Simulation summary

When an atomic C adlayer on the Si/Ti-terminated C54-TiSi2(131) surface (a < b < c) (in-plane cell area 1.11 nm²) is calculated with RPBE//rev-vdW-DF2 (remark: not checked against measurements; the surface itself rearranges; at best metastable in rev-vdW-DF2), the mean formation energy per adsorbate at 11.8 per nm², against CH4(g) and H2(g) is 2.38 eV.
When CH3C on Mo(110) (in-plane cell area 1.12 nm²) is calculated with RPBE//rev-vdW-DF2, the mean formation energy per adsorbate at 8.9 per nm², against CH4(g) and H2(g) is 1.98 eV, the mean formation energy per adsorbate at 9.8 per nm², against CH4(g) and H2(g) is 2.21 eV and the mean formation energy per adsorbate at 10.7 per nm², against CH4(g) and H2(g) is 2.41 eV.